| Compound | Symmetry | Theory | Result |
|---|---|---|---|
| lithium lanthanum vanadium oxide (Li₃La₂V₄O₁₂) | Cmmm | r²SCAN | maximum local magnetic moment 0.91 μ_B; saturation magnetisation μ_0M_s 0.00 T; absolute DOS spin polarization at E_F 0.00 %; energy change from FM to the most stable non-FM ordering -32 meV per magnetic atom |
| Ge1 S1 Te1 | P2₁/c | r²SCAN | magnetic moment per atom 0.00 μB/atom |
| calcium hafnium oxide (Ca₃HfO₅) | P2₁/c | r²SCAN | mean atomic volume 13.4 Å3/atom |
| NaRa4B3N6 | Im-3m | r²SCAN | magnetic moment per atom 0.00 μB/atom |